Calculated properties

compound & case & method & remark & result \\
\hline
amorphous gallium zinc oxide with an atomic Ga:Zn ratio of 2:1 & Ga atom (bonded to 4 O; 3.51 Å from the defect) at interstitial H (charge -1; as a hydroxyl; nearest metals Zn at 2.3 Å, Ga at 2.5 Å, Ga at 3.1 Å, Zn at 3.4 Å and Ga at 3.4 Å) & LAK on r2SCAN geometries & such values missed their lab check; a learned potential made the glass; metals trap two of the electrons & quadrupole coupling C_Q of ⁷¹Ga 16.7 MHz \\
non-crystalline In–Ga–Zn oxide with [In]:[Ga]:[Zn] = 1:3:2 & Ga atom (bonded to 5 O; to 4 O without the defect; 3.62 Å from the defect) at interstitial H (charge -1; as H on metal; nearest metals Zn at 1.8 Å, In at 2.0 Å, Zn at 2.0 Å, Ga at 3.1 Å and Zn at 3.6 Å) & r²SCAN & such values missed their lab check; a learned potential made the glass; usually not the lowest form at this charge; includes a lasting rearrangement of the glass & quadrupole coupling C_Q of ⁷¹Ga 19.4 MHz; field-gradient asymmetry η 0.52 \\
amorphous Ga-Zn oxide (Ga:Zn = 5:1) & Ga atom (bonded to 4 O at 1.82 to 1.85 Å), defect-free, quenched sample 4 & r2SCAN with semicore states & such values missed their lab check; a learned potential made the glass; the sign means little, as η is near 1 & quadrupole coupling C_Q of ⁷¹Ga 8.0 MHz \\
underdense amorphous InGaZnO4 of density 5.53 g/cm³ & Ga atom (bonded to 4 O; to 5 O without the defect; 3.71 Å from the defect) at an O vacancy holding two H (charge 0; as two H on metals; the missing O was bonded to 3 In and 1 Ga; nearest metals Ga at 1.9 Å, In at 2.3 Å, In at 2.4 Å, In at 2.8 Å and Zn at 3.3 Å) & HSE06 on r2SCAN geometries & such values missed their lab check; a learned potential made the glass; includes a lasting rearrangement of the glass & quadrupole coupling C_Q of ⁷¹Ga 14.9 MHz \\
amorphous indium gallium oxide with an atomic In:Ga ratio of 1:5 & Ga atom (bonded to 4 O; 2.36 Å from the defect) at interstitial H (charge -1; as a hydroxyl; nearest metals Ga at 2.4 Å, Ga at 2.6 Å, Ga at 2.7 Å, Ga at 2.7 Å and Ga at 2.8 Å) & r²SCAN & such values missed their lab check; a learned potential made the glass; metals trap two of the electrons, and in HSE06 such forms are almost never as stable as charge +1 & quadrupole coupling C_Q of ⁷¹Ga -14.6 MHz; field-gradient asymmetry η 0.78 \\
amorphous In-Ga oxide (In:Ga = 1:1) & Ga atom (bonded to 4 O at 1.82 to 1.90 Å), defect-free, quenched sample 7 & r2SCAN with semicore states & such values missed their lab check; a learned potential made the glass & quadrupole coupling C_Q of ⁷¹Ga -15.7 MHz \\
non-crystalline In–Ga–Zn oxide with [In]:[Ga]:[Zn] = 2:3:1 & Ga atom (bonded to 6 O; 3.29 Å from the defect) at an O vacancy (charge +2; the missing O was bonded to 2 In and 2 Zn; nearest metals In at 1.8 Å, Zn at 2.0 Å, Zn at 2.3 Å, In at 3.0 Å and Ga at 3.3 Å) & LAK on r2SCAN geometries & such values missed their lab check; a learned potential made the glass & quadrupole coupling C_Q of ⁷¹Ga -7.7 MHz \\
non-crystalline In–Ga–Zn oxide with [In]:[Ga]:[Zn] = 1:4:1 & Ga atom (bonded to 5 O at 1.91 to 2.02 Å), defect-free, quenched sample 5 & LAK on r2SCAN geometries & such values missed their lab check; a learned potential made the glass & quadrupole coupling C_Q of ⁷¹Ga 16.0 MHz \\
amorphous Ga2O3 & Ga atom (neighbours O at 1.91, 1.91, 1.92 and 1.99 Å; H at 1.64 Å; nearest metal Ga at 2.75 Å; 1.64 Å from the defect) at an O vacancy with one H 2.6 Å away (charge -1; as H on metal; the missing O was bonded to 4 Ga; the metals nearest to the vacant site are Ga at 1.5 Å, Ga at 1.8 Å, Ga at 2.3 Å, Ga at 2.3 Å and Ga at 3.3 Å) & LAK on r2SCAN geometries & such values missed their lab check; a learned potential made the glass; metals trap two of the electrons & quadrupole coupling C_Q of ⁷¹Ga 11.4 MHz; field-gradient asymmetry η 0.53 \\
amorphous In-Ga oxide (In:Ga = 2:1) & Ga atom (bonded to 4 O; 3.05 Å from the defect) at an O vacancy with one H 4.4 Å away (charge +1; as H on metal; the missing O was bonded to 1 In and 2 Ga; the metals nearest to the vacant site are Ga at 2.1 Å, Ga at 2.5 Å, In at 2.7 Å, In at 3.1 Å and Ga at 3.2 Å) & HSE06 on r2SCAN geometries & such values missed their lab check; a learned potential made the glass & quadrupole coupling C_Q of ⁷¹Ga -7.6 MHz \\
amorphous indium gallium oxide with an atomic In:Ga ratio of 1:2 & Ga atom (bonded to 5 O; 2.57 Å from the defect) at interstitial H (charge -1; as a hydroxyl; nearest metals Ga at 2.5 Å, Ga at 2.6 Å, In at 2.8 Å, In at 3.0 Å and In at 3.1 Å) & LAK on r2SCAN geometries & such values missed their lab check; a learned potential made the glass; metals trap two of the electrons, and in HSE06 such forms are almost never as stable as charge +1; includes a lasting rearrangement of the glass & quadrupole coupling C_Q of ⁷¹Ga 26.8 MHz \\
amorphous gallium zinc oxide with an atomic Ga:Zn ratio of 1:1 & Ga atom (bonded to 4 O at 1.83 to 1.92 Å) (the lower in coupling of 2 such), defect-free, quenched sample 5 & r2SCAN with semicore states & such values missed their lab check; a learned potential made the glass & quadrupole coupling C_Q of ⁷¹Ga 14.4 MHz \\
non-crystalline In–Ga–Zn oxide with [In]:[Ga]:[Zn] = 1:3:6 & Ga atom (bonded to 4 O; 3.92 Å from the defect) at an O vacancy (charge 0; the missing O was bonded to 4 Zn; nearest metals Zn at 1.6 Å, Zn at 1.8 Å, Zn at 1.8 Å, Zn at 2.9 Å and Zn at 3.1 Å) & r²SCAN & such values missed their lab check; a learned potential made the glass; the sign means little, as η is near 1 & quadrupole coupling C_Q of ⁷¹Ga -9.6 MHz; field-gradient asymmetry η 0.95 \\
non-crystalline In–Ga–Zn oxide with [In]:[Ga]:[Zn] = 4:1:1 & Ga atom (bonded to 4 O at 1.82 to 1.87 Å) (the 2nd highest in coupling of 3 such), defect-free, quenched sample 5 & r2SCAN with semicore states & such values missed their lab check; a learned potential made the glass & quadrupole coupling C_Q of ⁷¹Ga 7.3 MHz \\
amorphous In-Ga-Zn oxide (In:Ga:Zn = 3:1:1) & Ga atom (bonded to 5 O; 2.69 Å from the defect) at interstitial H (charge +1; as a hydroxyl; nearest metals In at 2.6 Å, Ga at 2.7 Å, In at 2.7 Å, In at 2.8 Å and In at 2.8 Å) & LAK on r2SCAN geometries & such values missed their lab check; a learned potential made the glass & quadrupole coupling C_Q of ⁷¹Ga 10.0 MHz \\